Compound  Symmetry  System  Theory  Remark  Substitution energy E_sub [eV]
TiAgCuAl9  P4mm  Ga substituting for Al (next to 8 Al, 2 Cu and 2 Ti), 1 in 36  PET-OMAD-S (machine-learned potential)  -  0.00
Be3Nb  R-3m  W substituting for Nb (16-fold site), 1 in 12  SevenNet-0 (machine-learned potential)  -  -0.54
Mg2Rh6C  Fm-3m, no. 225  B replacing C, sublattice concentration 1/4  r²SCAN+SOC  -  -0.74
Cd5Hg3Se4Te4  Pm, no. 6  As replacing Te (site 1 of 4), sublattice concentration 1/8  DFT-HSE06  doubtful: it includes the strain energy of another functional's geometry  1.91
Mg3CuAl3Ge2  P31m, no. 157  Bi replacing Ge, sublattice concentration 1/6  DFT (LDA)  doubtful: it includes the strain energy of another functional's geometry  0.75
Y2RuAgC  P4/mmm  La substituting for Y, 1 in 12  DFT-PBEsol  -  0.58
Si3GeSn2  P3m1, no. 156  Pb replacing Si (site 5 of 6), sublattice concentration 1/18  MACE-MPA-0 (machine-learned potential)  -  0.66
La5Sn3O  P63/mcm, no. 193  Mn replacing Sn, sublattice concentration 1/12  DFT-PBEsol  -  3.22
BaCu2O2  I41/amd, no. 141  Pb replacing Cu, sublattice concentration 1/12  DFT (LDA)  doubtful: it includes the strain energy of another functional's geometry  1.05
NbAu2  P6/mmm  Li substituting for Au, 1 in 18  DFT-r2SCAN  -  -0.28
SrZnC2N4  P21/m, no. 11  Al replacing C (site 1 of 2), sublattice concentration 1/8  DFT-r2SCAN  -  3.32
Ca2Pt3PdZn4  C222, no. 21  Ag replacing Zn (site 2 of 3), sublattice concentration 1/12  PET-OMAD-S (machine-learned potential)  -  0.90
Ti5Se4  I4/m, no. 87  Ru replacing Ti (7-fold site), sublattice concentration 1/15  rev-vdW-DF2  doubtful: it includes the strain energy of another functional's geometry  1.60
Ge5Si  P31m, no. 157  P replacing Si, sublattice concentration 1/6  DFT-r2SCAN  doubtful  0.40
ordered Hf0.5Ti0.5Te2  P2/m, no. 10  In replacing Hf, sublattice concentration 1/4  SG4  doubtful: it includes the strain energy of another functional's geometry  2.53
CuAl2Se4  P-42m, no. 111  Sb replacing Se, sublattice concentration 1/16  DFT-PBEsol  -  1.31
TiAgCu4  F-43m, no. 216  Zn replacing Cu, sublattice concentration 1/16  DFT-PBEsol  -  -0.30
normal spinel magnesium aluminum oxide  -  Bi replacing Mg, sublattice concentration 1/8  DFT (LDA)  doubtful: it includes the strain energy of another functional's geometry  8.98
B2PSb  R3m  As substituting for P (site 2 of 2), 1 in 18  DFT (LDA)  doubtful: it includes the strain energy of another functional's geometry  0.43
InGa2As3  C2221, no. 20  Mg replacing In, sublattice concentration 1/4  r²SCAN+rVV10  -  0.17
BaZn5  Cmcm, no. 63  Au replacing Zn (site 2 of 3), sublattice concentration 1/20  MS-PBEl  doubtful: it includes the strain energy of another functional's geometry  -0.62
NiIn3  P42/mnm, no. 136  Cd replacing In (6-fold site), sublattice concentration 1/24  DFT-r2SCAN  -  -0.11
Hf4ZrCN4  I4mm  As substituting for N (site 1 of 4), 1 in 20  DFT-r2SCAN  doubtful  4.96
orthorhombic perovskite strontium hafnate  Pnma, no. 62  K replacing Sr, sublattice concentration 1/8  MACE-MPA-0 (machine-learned potential)  -  3.27